First-principles data

When Na3FeS3 in P21/c, No. 14 is calculated with DFT (r2SCAN), the rms displacement u_rms of Na along [100] at T = 298 K is 0.166 angstrom, the b-axis RMS displacement of Na at 298 K is 0.148 angstrom, the root-mean-square displacement of sodium along the c axis at 298 K is 0.165 angstrom, the rms displacement u_rms of Fe along [100] at T = 298 K is 0.116 angstrom, the b-axis RMS displacement of Fe at 298 K is 0.116 angstrom and the root-mean-square displacement of iron along the c axis at 298 K is 0.112 angstrom.
We ran r2SCAN+rVV10 on TaSb3S8 in R-3m, No. 166 and found that its root-mean-square displacement of tantalum along the c axis at 298 K is 0.150 angstrom, its Ta RMS displacement ⊥ c at 298 K is 0.086 angstrom, its root-mean-square displacement of antimony along the c axis at 298 K is 0.141 angstrom, its Sb RMS displacement ⊥ c at 298 K is 0.093 angstrom, its root-mean-square displacement of sulfur along the c axis at 298 K is 0.117 angstrom and its S RMS displacement ⊥ c at 298 K is 0.113 angstrom.
When Aurivillius-phase Bi2W2O9 in Pbcn, No. 60 is calculated with DFT (r2SCAN), the rms displacement u_rms of Bi along [100] at T = 298 K is 0.084 angstrom, the b-axis RMS displacement of Bi at 298 K is 0.081 angstrom, the root-mean-square displacement of bismuth along the c axis at 298 K is 0.086 angstrom, the rms displacement u_rms of W along [100] at T = 298 K is 0.059 angstrom, the b-axis RMS displacement of W at 298 K is 0.060 angstrom and the root-mean-square displacement of tungsten along the c axis at 298 K is 0.059 angstrom.
When K2CdAu4S4 in Ibam, No. 72 is calculated with DFT (r2SCAN), the rms displacement u_rms of K along [100] at T = 298 K is 0.169 angstrom, the b-axis RMS displacement of K at 298 K is 0.173 angstrom, the root-mean-square displacement of potassium along the c axis at 298 K is 0.178 angstrom, the rms displacement u_rms of Cd along [100] at T = 298 K is 0.148 angstrom, the b-axis RMS displacement of Cd at 298 K is 0.195 angstrom and the root-mean-square displacement of cadmium along the c axis at 298 K is 0.132 angstrom.
When SnB4S7 in Pmn21, No. 31 is calculated with DFT (r2SCAN), the rms displacement u_rms of S along [100] at T = 298 K is 0.074 angstrom, the b-axis RMS displacement of S at 298 K is 0.077 angstrom and the root-mean-square displacement of sulfur along the c axis at 298 K is 0.074 angstrom.
When Ba4Mn2O7 in Cmce, No. 64 is calculated with r2SCAN+U, the rms displacement u_rms of O along [100] at T = 298 K is 0.085 angstrom, the b-axis RMS displacement of O at 298 K is 0.095 angstrom and the root-mean-square displacement of oxygen along the c axis at 298 K is 0.094 angstrom.
We ran DFT (r2SCAN) on ZnCr5S8 in I-4m2, No. 119 and found that its root-mean-square displacement of zinc along the c axis at 298 K is 0.094 angstrom, its Zn RMS displacement ⊥ c at 298 K is 0.089 angstrom, its root-mean-square displacement of chromium along the c axis at 298 K is 0.088 angstrom, its Cr RMS displacement ⊥ c at 298 K is 0.076 angstrom, its root-mean-square displacement of sulfur along the c axis at 298 K is 0.082 angstrom and its S RMS displacement ⊥ c at 298 K is 0.079 angstrom.
When ZnRhF6 in R-3 is calculated with DFT (r2SCAN), the root-mean-square displacement of zinc along the c axis at 298 K is 0.096 angstrom, the Zn RMS displacement ⊥ c at 298 K is 0.101 angstrom, the root-mean-square displacement of rhodium along the c axis at 298 K is 0.079 angstrom, the Rh RMS displacement ⊥ c at 298 K is 0.083 angstrom, the root-mean-square displacement of fluorine along the c axis at 298 K is 0.120 angstrom and the F RMS displacement ⊥ c at 298 K is 0.115 angstrom.